NH3 on the bare rhenium (0001) surface, coverage 0.95 per nm², intact / rev-vdW-DF2 / shortest bond from adsorbate N to surface Re: 2.27 Å